First-principles data

We ran r²SCAN on r²SCAN+rVV10 geometries on a surface Ti atom (bonded to 3 O, and to N of the adsorbate; 0.6 Å above the adsorbate-free surface's top heavy atom) beside adsorbed atomic N on (111) surface of TiN with a full oxygen overlayer where the next nitrogen layer would lie and hydrogen on every third oxygen atom (adsorption density 1.08 nm⁻²) (remark: an idealized termination; a bond of the surface opens) and found that its Bader effective charge of titanium in the ground state is 2.16 e and its final-state Bader charge of Ti, including the core-hole charge is 1.83 e.
When a missing oxygen atom neighboring substitutional aluminum on the titanium site in anatase titania (I4₁/amd, tetragonal) (charge +1, atom: Ti with 5 O at 1.84 to 1.94 Å, 2.1 Å from the defect) is calculated with r²SCAN (remark: HSE06 may give another structure), the ground-state partial charge on titanium from Bader analysis is 2.28 e and the Bader charge difference Δq of Ti (defective minus pristine crystal) is -0.05 e.
We ran r²SCAN on r²SCAN+rVV10 geometries on a surface Ti atom (bonded to H and 8 Si, and to C and Co of the adsorbate; level with the adsorbate-free surface's top heavy atom) beside intact adsorbed CoCp2 on bare, unpassivated (001) surface of the C54 polymorph of TiSi₂ (adsorption density 0.64 nm⁻²) (remark: the thin slab distorts; the surface is metastable, as it has a lower form; partly dissociated, with a bond stretched by over 18%) and found that its Bader effective charge of titanium in the ground state is 1.31 e and its final-state Bader charge of Ti, including the core-hole charge is 0.90 e.